First-principles data

formula; system; theory; remark; result
*CH3CH2CH2CH2 → *CH3CH2CH2CH + *H over Co(0001); -; rev-vdW-DF2; not checked against measurements; reaction energy (each species adsorbed separately) -0.11 eV
Cl at the Σ7 (321)[-111] symmetric tilt grain boundary in fcc Ir; one solute atom per 0.83 nm²; DFT-PBEsol; only its sign in r2SCAN was checked against measurements; Rice-Wang change in the work of separation per solute atom (negative if embrittling) (solute left where the cleavage finds it) -3.34 eV
near-interface Hf_In in an a-HfO2/a-In3GaZn2O8 stack; 3.1 angstroms inside the In3GaZn2O8 (amorphous) from interface 1; TASK; "one site in one model; shallow levels aren't counted"; stable charge across the gap of amorphous In3GaZn2O8 1 e
F/AlN(0001) at θ = 0.75 F per surface Al; "Cl atom (bonded to Hf; one of 2 alike) of intact adsorbed HfCl4, coverage 1.00 × 10¹⁴ cm⁻²"; PBEsol ΔSCF on r2SCAN+rVV10 geometries; "its lab check passed, but had no case like this; the slab has an unscreened polarization field; the slab's own field lowers the top's lines by roughly 0.55 eV against the substrate's; a bond of the surface opens"; core-level Cl 2p3/2 binding energy (from the vacuum level of the adsorbate-free surface, calibrated to one measured line) 204.86 eV
pristine monoclinic ZrO2(-111); "C atom (in C6H18N3Zr; bonded to 3 H and N; C-N 1.46 Å) of reacted Zr(NMe2)4 (split into C6H18N3Zr (on O and Zr) and C2H6N (on Zr)), coverage 0.75 × 10¹⁴ cm⁻²"; r2SCAN ΔSCF on r2SCAN+rVV10 geometries; "not checked against measurements; other products may be lower"; "core-level C 1s binding-energy shift (relative to C bonded to 3 H and N in gaseous Zr(NMe2)4) -0.85 eV; initial-state part of the C 1s shift (relative to C bonded to 3 H and N in gaseous Zr(NMe2)4) 0.41 eV; final-state (screening) part of the C 1s shift (relative to C bonded to 3 H and N in gaseous Zr(NMe2)4) -1.26 eV"
an isolated pair of neutral Cr and I atoms; lowest electronic state found, head-on collision, by centre-of-mass energy; scalar-relativistic r2SCAN; not checked against measurements; "distance of closest approach (at 1000 eV) 0.617 Å; distance of closest approach (at 3000 eV) 0.4379 Å"
InN; Si at the N position; DD-RSH-CAM; this charge state isn't settled; "distance from the Si atom to its nearest neighbour, N (charge +5) 1.70 Å; displacement of the Si atom from the lattice site (charge +5) 2.68 Å; distance from the Si atom to its nearest neighbour, N (charge +4) 1.74 Å; displacement of the Si atom from the lattice site (charge +4) 3.08 Å"
wurtzite GaN with Lu on 8.33% of the cation sites; (0001) film at -3% biaxial strain, one quasi-random Ga44Lu4N48 cell; r2SCAN+rVV10; the same calculation in HSE06 missed its lab check; calculated band gap (counting any defect levels) 2.50 eV
AlH3(N(CH3)3) adsorbed on Al-terminated θ-CuAl2(001) precovered with 8.2 Cl per nm²; lateral cell area: 1.46 nm²; RPBE//rev-vdW-DF2; "the same calculation in rev-vdW-DF2 missed its lab check on clean surfaces; the surface itself rearranges"; adsorption energy (negative if bound) -0.63 eV
Hf-doped rutile TiO2 (1 Hf replacing Ti in 8 formula units); stress-free, space group C2/m, the ideal rutile cell's axes a ≤ b; PBEsol on r2SCAN+rVV10 geometries; not checked against measurements; "mean Born effective charge of O along a -3.00 e; mean Born effective charge of O along b -3.00 e; mean Born effective charge of O along c -3.67 e"
low-density amorphous structure of InGaZnO4 at 5.24 grams per cubic centimetre; "In atom (bonded to 4 O; 3.94 Å from the defect) at an O vacancy holding two H (charge 0; as two H on metals; the missing O was bonded to 2 Ga and 2 Zn; nearest metals Ga at 1.8 Å, Zn at 2.1 Å, Ga at 2.7 Å, Zn at 2.7 Å and Zn at 3.6 Å)"; DFT-r2SCAN; "such values missed their lab check, which had only other elements; a learned potential made the glass; includes a lasting rearrangement of the glass; the sign means little, as η is near 1"; "quadrupole coupling C_Q of ¹¹⁵In -379 MHz; field-gradient asymmetry η 0.98"
bare W(110); "reaction [C2H3O2]* + MoCp2H2 → H* + [C2H3O2]MoH(C5H5)2* (MoCp2H2 = bis(cyclopentadienyl)dihydridomolybdenum) at a full inhibitor layer of acetic acid (bound by AcOH → C2H3O2* + ½ H2; 7.4 per nm²), 1.48 nm² cell, gas at 10 Pa"; transition-state theory on r2SCAN+rVV10; "not checked against measurements; from a constrained structure, not a true saddle; with estimated vibrations"; "log10 of the prefactor of the reaction from the adsorbed state in s⁻¹ (250 °C) 12.2; log10 of the rate constant of the reaction from the adsorbed state in s⁻¹ (250 °C) -75.6"